Computed values

Compound; Symmetry; Functional; Result
tetragonal ordered Mg0.25Hg0.25Zn0.5Se; I-4; r2SCAN; volume 25 Å³/atom
Bi7ScGe6O24; R3; r²SCANh; "calculated least direct gap 4.95 eV; calculated band gap with spin-orbit coupling 4.45 eV; density 6.77 g/cm³; energy above competing phases 26 meV/atom"